LDA run on PdSnS (space group P213), neutral S vacancy, 24-atom cell, from the pure elements (remark: doubtful: it includes the strain energy of another functional's geometry) finished: defect formation enthalpy ΔHf = 2.62 eV
rev-vdW-DF2 run on alpha-TiCl3 finished: formation enthalpy = -1.79 eV per atom [measured: formation enthalpy -1.87 eV/atom (BiI3 type, 298 K)]